compound	symmetry	case	method	remark	result
amorphous oxide of In and Zn in the atomic ratio 1:3	-	O atom (of a hydroxyl; neighbours Zn at 2.00 Å (which has 4 O), Zn at 2.01 Å (4 O), Zn at 2.07 Å (5 O); H at 0.968 Å; 0.97 Å from the defect) at an O vacancy holding two H (charge +2; as one H on metal and a hydroxyl; the missing O was bonded to 3 In and 1 Zn; nearest metals Zn at 1.7 Å, In at 2.0 Å, In at 2.6 Å, In at 3.0 Å and In at 3.6 Å)	r²SCAN ΔSCF	a learned potential made the glass; without the cell's charged background, about 0.2 eV higher per unit of positive charge	core-electron binding energy shift ΔCEBE of O 1s from the O mean in the defect-free film 2.14 eV
orthorhombic-phase Hf0.5Zr0.5O2 with TiN(111) top and bottom electrodes and 5.6 O atoms added per nm²	-	O atom (bonded to 1 Mg at 2.09 Å, 2 Zr at 2.12 to 2.22 Å and 1 Hf at 2.12 Å; bonded to the added Mg; 3.8 Å into the orthorhombic Hf0.5Zr0.5O2 from the electrode's outer plane that the polarization points towards) at Mg on Hf's site (3.0 Å into the orthorhombic Hf0.5Zr0.5O2 from the electrode's outer plane that the polarization points towards) in a stack	PBEsol ΔSCF on r²SCAN geometries	atoms' shifts narrowly missed their lab check; one small model of the interface; the oxide has a head-to-head domain wall; the shift's zero is unsure by a few tenths of an eV	O 1s CLS referenced to the mean line 3 to 5.5 Å from the electrode in the orthorhombic Hf0.5Zr0.5O2 without the defect -0.05 eV; initial-state part of the O 1s shift (relative to the mean line 3 to 5.5 Å from the metal in the orthorhombic Hf0.5Zr0.5O2 without the defect) -0.09 eV; final-state (screening) part of the O 1s shift (relative to the mean line 3 to 5.5 Å from the metal in the orthorhombic Hf0.5Zr0.5O2 without the defect) 0.04 eV
amorphous mixed oxide of indium, gallium and zinc in the atomic proportions 1:4:1	-	O atom (neighbours Ga at 1.85 Å (which has 4 O), Ga at 1.87 Å (4 O), Ga at 1.91 Å (5 O); 2.41 Å from the defect) at an O vacancy (charge +2; the missing O was bonded to 1 In and 3 Ga; nearest metals Ga at 2.1 Å, Ga at 2.2 Å, Ga at 2.3 Å, In at 2.5 Å and Ga at 3.1 Å)	HSE06 ΔSCF on r²SCAN geometries	not checked against measurements; a learned potential made the glass; includes a lasting rearrangement of the glass; without the cell's charged background, about 0.2 eV higher per unit of positive charge	core-electron binding energy shift ΔCEBE of O 1s from the O mean in the defect-free film 0.72 eV
non-crystalline Ga2O3	-	O atom (neighbours Ga at 1.79 Å (which has 4 O), Ga at 1.87 Å (5 O), Ga at 1.99 Å (6 O)), sample 6, generated by quenching, no defect introduced	HSE06 ΔSCF on r²SCAN geometries	not checked against measurements; a learned potential made the glass	core-electron binding energy shift ΔCEBE of O 1s from the O mean in the defect-free film -0.08 eV
amorphous mixed oxide of indium, gallium and zinc in the atomic proportions 2:1:2	-	O atom (neighbours Zn at 1.98 Å (which has 4 O), Zn at 2.02 Å (5 O), In at 2.11 Å (6 O), In at 2.22 Å (6 O); 3.86 Å from the defect) at interstitial H (charge -1; as H on metal; nearest metals In at 1.8 Å, Zn at 1.9 Å, Ga at 2.7 Å, Zn at 2.8 Å and In at 3.6 Å)	r²SCAN ΔSCF	not checked against measurements; a learned potential made the glass; usually not the lowest form at this charge; includes a lasting rearrangement of the glass; without the cell's charged background, about 0.2 eV higher per unit of positive charge	core-electron binding energy shift ΔCEBE of O 1s from the O mean in the defect-free film -0.61 eV
monoclinic ZrO2	P21/c	Ga on Zr's site next to Ti on Zr's site, charge -1, atom: O with 1 Ti at 1.99 Å, 2 Zr at 2.15 to 2.21 Å and 1 Ga at 2.47 Å, 2.0 Å from the defect	r²SCAN ΔSCF	such values missed their lab check	O 1s core-level shift relative to the same site in the perfect crystal -0.58 eV; ΔE_B(O 1s) relative to the perfect-crystal O site average -0.35 eV; O 1s initial-state CLS vs. the equivalent site in defect-free bulk -0.33 eV; final-state contribution to the O 1s core-level shift relative to the same site in the perfect crystal -0.25 eV
amorphous HfO2 between Ti3AlC(001) electrodes	-	O atom (bonded to 2 Hf at 1.91 to 1.99 Å with an angle of 122°; 2.2 Å from the defect's centre; 2.3 Å into the amorphous HfO2 from the electrode's outer plane) at a Ti vacancy (in the electrode's outer plane) in a stack	LAK ΔSCF on r²SCAN geometries	atoms' shifts narrowly missed their lab check; one small model of the interface; the stack's own moments are left out	change in the same atom's O 1s binding energy on introducing the defect -0.38 eV
amorphous In-Ga oxide (In:Ga = 1:1)	-	O atom (neighbours Ga at 1.86 Å (which has 5 O), In at 2.07 Å (4 O), In at 2.16 Å (5 O); 2.78 Å from the defect) at an O vacancy (charge 0; the missing O was bonded to 3 In and 1 Ga; nearest metals Ga at 1.6 Å, In at 2.1 Å, In at 2.3 Å, In at 2.6 Å and In at 3.2 Å)	LAK ΔSCF on r²SCAN geometries	not checked against measurements; a learned potential made the glass	core-electron binding energy shift ΔCEBE of O 1s from the O mean in the defect-free film -0.14 eV
amorphous mixed oxide of indium, gallium and zinc in the atomic proportions 1:1:4	-	O atom (neighbours Ga at 1.91 Å (which has 4 O), Ga at 1.94 Å (4 O), Zn at 2.04 Å (4 O), In at 2.28 Å (5 O); 3.13 Å from the defect) at an O vacancy holding one H (charge +1; as H on metal; the missing O was bonded to 2 In and 2 Zn; nearest metals In at 1.9 Å, Zn at 2.0 Å, Zn at 2.2 Å, In at 3.0 Å and Ga at 3.0 Å)	HSE06 ΔSCF on r²SCAN geometries	not checked against measurements; a learned potential made the glass; without the cell's charged background, about 0.2 eV higher per unit of positive charge	core-electron binding energy shift ΔCEBE of O 1s from the O mean in the defect-free film 0.84 eV
α-SnO	P4/nmm	Na on Sn's site next to Y on Sn's site, charge 0, atom: O with 2 Sn at 2.15 to 2.16 Å, 1 Y at 2.16 Å and 1 Na at 2.34 Å, 2.2 Å from the defect	HSE06 ΔSCF on r²SCAN geometries	such values missed their lab check	O 1s XPS chemical shift relative to the defect-free host -0.30 eV
a-ZrO2/a-Al2O3 stack	-	O atom (bonded to 1 Al at 1.75 Å and 2 Zr at 2.09 to 2.13 Å; 2.3 Å from the defect's centre; 0.4 Å into the amorphous Al2O3 from the interface) at an O vacancy (charge 0; 2.0 Å into the amorphous Al2O3 from the interface) in a stack	r²SCAN ΔSCF on HSE06 geometries	atoms' shifts narrowly missed their lab check; one small model of the interface; includes this model's interface dipole	O 1s BE shift (reference: mean peak position inside the amorphous ZrO2, defect absent) 0.58 eV
amorphous oxide of In and Zn in the atomic ratio 1:2	-	O atom (neighbours Zn at 1.94 Å (which has 4 O), Zn at 2.03 Å (5 O), In at 2.11 Å (5 O), Zn at 2.11 Å (3 O); 2.76 Å from the defect) at interstitial H (charge -1; as H on metal; nearest metals Zn at 1.6 Å, Zn at 1.9 Å, In at 2.2 Å, Zn at 3.0 Å and In at 3.4 Å)	r²SCAN ΔSCF	not checked against measurements; a learned potential made the glass; usually not the lowest form at this charge; without the cell's charged background, about 0.2 eV higher per unit of positive charge	core-electron binding energy shift ΔCEBE of O 1s from the O mean in the defect-free film 0.13 eV
a-HfO2/a-In2O3 stack	-	O atom (bonded to 1 Hf at 2.06 Å and 2 In at 2.08 to 2.12 Å; 2.6 Å from the defect's centre; 0.5 Å into the amorphous HfO2 from the interface) at an O vacancy with added F (charge +1; 2.3 Å into the amorphous HfO2 from the interface) in a stack	PBEsol ΔSCF on HSE06 geometries	atoms' shifts narrowly missed their lab check; one small model of the interface	change in the same atom's O 1s binding energy on introducing the defect 0.52 eV; O 1s binding-energy shift excluding final-state screening, vs. the same atom with no defect 0.48 eV; screening part of the defect-induced O 1s core-level shift (same atom, with vs. without the defect) 0.04 eV
Al2O3 on In0.5Ga0.5As(001) with As termination	-	added O atom (bonded to 1 Ga at 1.82 Å and 1 In at 2.03 Å with an angle of 132°; 1.6 Å into the In0.5Ga0.5As from the interface) at an As dangling bond (backed by one As, one Ga and one In) with O in place of the As (charge -2; 1.6 Å into the In0.5Ga0.5As from the interface) in a stack	HSE06 ΔSCF	atoms' shifts narrowly missed their lab check; one small model of the interface; the alloy is an ordered stand-in; includes a wider rearrangement of the stack; includes this model's interface dipole	O 1s BE shift (reference: mean peak position inside the amorphous Al2O3, defect absent) -4.05 eV
HfO2/SiO2 on Si0.75Ge0.25(001) strained to Si	-	O atom (bonded to 2 Si at 1.65 to 1.66 Å with an angle of 144°; 5.8 Å from the defect's centre; 0.1 Å into the Si0.75Ge0.25 from the Si0.75Ge0.25/SiO2 interface at the channel's upper face) at interstitial H (charge 0; spin moment 1 μB; 1.4 Å into the amorphous SiO2 from the Si0.75Ge0.25/SiO2 interface at the channel's upper face) in a stack	HSE06 ΔSCF	atoms' shifts narrowly missed their lab check; one small model of the interface; the alloy is an ordered stand-in; the mean of any spin-split line	change in the same atom's O 1s binding energy on introducing the defect -0.01 eV
a-HfO2/a-SiO2 stack	-	O atom (bonded to 2 Si at 1.67 to 1.68 Å and 1 Hf at 2.38 Å; 2.6 Å from the defect's centre; 1.5 Å into the amorphous SiO2 from the interface) at interstitial H (charge -1; 1.8 Å into the amorphous SiO2 from the interface) in a stack	HSE06 ΔSCF	atoms' shifts narrowly missed their lab check; one small model of the interface	change in the same atom's O 1s binding energy on introducing the defect -0.60 eV
amorphous oxide of In and Ga in the atomic ratio 2:1	-	O atom (neighbours Ga at 1.92 Å (which has 4 O), In at 2.23 Å (6 O), In at 2.27 Å (5 O), In at 2.40 Å (6 O); 2.77 Å from the defect) at an O vacancy holding one H (charge +1; as H on metal; the missing O was bonded to 1 In and 2 Ga; nearest metals Ga at 1.9 Å, Ga at 2.5 Å, In at 2.6 Å, In at 2.9 Å and Ga at 3.6 Å)	LAK ΔSCF on r²SCAN geometries	not checked against measurements; a learned potential made the glass; without the cell's charged background, about 0.2 eV higher per unit of positive charge	core-electron binding energy shift ΔCEBE of O 1s from the O mean in the defect-free film 0.69 eV
amorphous oxide of Ga and Zn in the atomic ratio 2:1	-	O atom (neighbours Ga at 1.88 Å (which has 4 O), Ga at 1.91 Å (4 O), Zn at 1.93 Å (3 O); 2.98 Å from the defect) at an O vacancy (charge +2; the missing O was bonded to 2 Ga and 1 Zn; nearest metals Zn at 2.6 Å, Zn at 3.0 Å, Ga at 3.1 Å, Ga at 3.2 Å and Ga at 3.6 Å)	HSE06 ΔSCF on r²SCAN geometries	not checked against measurements; a learned potential made the glass; without the cell's charged background, about 0.2 eV higher per unit of positive charge	core-electron binding energy shift ΔCEBE of O 1s from the O mean in the defect-free film 0.92 eV
a-HfO2/a-In3GaZn2O8 stack	-	O atom (bonded to 3 In at 2.16 to 2.39 Å and 1 Hf at 2.19 Å; 4.6 Å from the defect's centre; 1.1 Å into the amorphous In3GaZn2O8 from the interface) at an O vacancy (charge 0; 0.5 Å into the amorphous In3GaZn2O8 from the interface) in a stack	HSE06 ΔSCF	atoms' shifts narrowly missed their lab check; one small model of the interface	O 1s BE shift (reference: mean peak position inside the amorphous In3GaZn2O8, defect absent) 0.11 eV
monoclinic HfO2(010) between W(110) electrodes with 5.6 more O per nm²	-	O atom (bonded to 1 W at 1.96 Å and 2 Hf at 2.04 to 2.36 Å; 2.4 Å from the defect's centre; 2.2 Å into the monoclinic HfO2(010) from the electrode's outer plane) at interstitial O (1.3 Å outside the electrode's outer plane) in a stack	LAK ΔSCF on r²SCAN geometries	atoms' shifts narrowly missed their lab check; one small model of the interface; the shift's zero is unsure by a few tenths of an eV	binding-energy shift of the O 1s photoelectron line from its mean position in defect-free m-HfO2(010) at 3–5.5 Å from the metal -1.10 eV
a-Al2O3/a-InGaZn4O7 stack	-	O atom (bonded to 2 Al at 1.68 to 1.69 Å with an angle of 131°; 3.0 Å into the amorphous Al2O3 from the interface) in a stack	r²SCAN ΔSCF on HSE06 geometries	atoms' shifts narrowly missed their lab check; one small model of the interface	ΔE_B(O 1s) referenced to the average line position inside the a-Al2O3 layer -1.30 eV
SiO2 on 4H-SiC(11-20)	-	O atom (bonded to 3 Si at 1.71 to 1.90 Å; 2.3 Å from the defect's centre; 0.5 Å into the 4H-SiC from the interface) at a Si vacancy (charge +2; 2.2 Å into the 4H-SiC from the interface) in a stack	HSE06 ΔSCF	atoms' shifts narrowly missed their lab check; one small model of the interface; includes a wider rearrangement of the stack; atoms move off their sites; includes this model's interface dipole	O 1s BE shift (reference: mean peak position inside the amorphous SiO2, defect absent) 1.78 eV
SiO2 on Si3N4	-	O atom (bonded to 1 Si at 1.64 Å and 1 As at 1.83 Å with an angle of 110°; bonded to the added As; 0.9 Å into the amorphous Si3N4 from the interface) at a Si dangling bond (backed by two N and one O) with As in place of the Si (charge -1; spin moment 1 μB; 0.1 Å into the amorphous Si3N4 from the interface) in a stack	HSE06 ΔSCF	atoms' shifts narrowly missed their lab check; one small model of the interface; the mean of any spin-split line; includes this model's interface dipole	O 1s BE shift (reference: mean peak position inside the amorphous SiO2, defect absent) -2.17 eV
amorphous oxide of Ga and Zn in the atomic ratio 1:1	-	O atom (neighbours Ga at 1.75 Å (which has 3 O), Zn at 1.89 Å (4 O), Zn at 1.91 Å (4 O); 3.47 Å from the defect) at an O vacancy (charge +2; the missing O was bonded to 2 Ga and 1 Zn; nearest metals Zn at 2.0 Å, Ga at 2.2 Å, Ga at 2.9 Å, Zn at 3.3 Å and Ga at 3.5 Å)	r²SCAN ΔSCF	not checked against measurements; a learned potential made the glass; without the cell's charged background, about 0.2 eV higher per unit of positive charge	core-electron binding energy shift ΔCEBE of O 1s from the O mean in the defect-free film 0.90 eV
amorphous HfO2 on amorphous Al2O3	-	O atom (bonded to 3 Al at 1.75 to 1.93 Å; 1.2 Å from the defect's centre; 3.1 Å into the amorphous Al2O3 from the interface) at an O vacancy (charge +2; 3.1 Å into the amorphous Al2O3 from the interface) in a stack	r²SCAN ΔSCF on HSE06 geometries	atoms' shifts narrowly missed their lab check; one small model of the interface; atoms move off their sites; the defect has rebonded away from its first site	change in the same atom's O 1s binding energy on introducing the defect 1.34 eV
monoclinic HfO2	-	pair made of interstitial F and La at the Hf position, charge -2, atom: O with 2 Hf at 2.00 to 2.09 Å, 1 La at 2.35 Å, 1 F at 2.38 Å and 1 O at 2.39 Å, 2.3 Å from the defect	PBEsol ΔSCF on r²SCAN geometries	such values missed their lab check	O 1s core-level shift relative to the same site in the perfect crystal -1.07 eV; ΔE_B(O 1s) relative to the perfect-crystal O site average -1.30 eV
HfO2/SiO2 on Si(001)	-	O atom (bonded to 4 Hf at 2.09 to 2.51 Å; 4.2 Å from the defect's centre; 3.6 Å into the amorphous HfO2 from the SiO2/HfO2 interface nearest the channel's upper face) at an O vacancy (charge +2; 4.5 Å into the amorphous HfO2 from the SiO2/HfO2 interface nearest the channel's upper face) in a stack	PBEsol ΔSCF on HSE06 geometries	atoms' shifts narrowly missed their lab check; one small model of the interface; includes a wider rearrangement of the stack; a final state kept from drawing electrons into an empty level; without the defect, a final state kept from drawing electrons into an empty level	change in the same atom's O 1s binding energy on introducing the defect 0.61 eV; O 1s binding-energy shift excluding final-state screening, vs. the same atom with no defect 0.60 eV; screening part of the defect-induced O 1s core-level shift (same atom, with vs. without the defect) 0.01 eV
a-Al2O3/a-In3GaZn2O8 stack	-	O atom (bonded to 1 Ga at 1.85 Å, 1 Zn at 1.89 Å and 1 In at 2.19 Å; 3.6 Å from the defect's centre; 1.7 Å into the amorphous In3GaZn2O8 from the interface) at an In vacancy with added H (charge -2; 2.3 Å into the amorphous In3GaZn2O8 from the interface) in a stack	r²SCAN ΔSCF on HSE06 geometries	atoms' shifts narrowly missed their lab check; one small model of the interface; includes a wider rearrangement of the stack; atoms move off their sites	O 1s BE shift (reference: mean peak position inside the amorphous In3GaZn2O8, defect absent) -0.60 eV
surface-hydroxylated anatase TiO2(001) (4.7 OH_t/nm²)	-	O atom (in C8H19O3Ti; bonded to H and Ti, and to Ti of the surface; donating an H bond to O) of the adsorbed product of the step O-Ti(OtBu)3* + H2O → O-Ti(OH)(OtBu)2* + tBuOH (earlier: Ti(OtBu)4 binds at O-H and loses OtBu as tBuOH), at a coverage of 0.78/nm²	PBEsol ΔSCF on r²SCAN+rVV10 geometries	not checked against measurements; the real surface's full reconstruction is left out; the product may have lower forms	E_B(O 1s) − E_B(O 1s of O bonded to 2 H in gas-phase H2O) -3.08 eV
bare β-Si3N4(0001)	-	O atom (bonded to C, and to Si of the surface; one of 2 alike) of intact adsorbed CO2, coverage 0.67 per nm²	PBEsol ΔSCF on r²SCAN+rVV10 geometries	not checked against measurements; the surface is metastable, as it has a lower form	E_B(O 1s) − E_B(O 1s, O bonded to C in CO2 gas) -2.40 eV
bilayer model 2 of a-SiO2 on top of a-InGaZnO4	-	O atom (bonded to 2 Si at 1.62 to 1.64 Å and 1 In at 2.48 Å; 5.0 Å from the defect's centre; 0.5 Å into the amorphous SiO2 from the interface) at an O vacancy (charge 0; 2.9 Å into the amorphous SiO2 from the interface) in a stack	r²SCAN ΔSCF on HSE06 geometries	atoms' shifts narrowly missed their lab check; one small model of the interface; includes a wider rearrangement of the stack; atoms move off their sites; the carrier is trapped on other atoms nearby; not converged with the cell's size	change in the same atom's O 1s binding energy on introducing the defect 1.79 eV
amorphous mixed oxide of indium, gallium and zinc in the atomic proportions 1:3:6	-	O atom (neighbours Ga at 1.82 Å (which has 4 O), Zn at 1.91 Å (4 O), In at 2.17 Å (5 O); 2.77 Å from the defect) at interstitial H (charge -1; as H on metal; nearest metals In at 1.8 Å, Zn at 1.9 Å, Zn at 2.5 Å, Zn at 3.0 Å and Zn at 3.0 Å)	r²SCAN ΔSCF	not checked against measurements; a learned potential made the glass; usually not the lowest form at this charge; without the cell's charged background, about 0.2 eV higher per unit of positive charge	core-electron binding energy shift ΔCEBE of O 1s from the O mean in the defect-free film -0.38 eV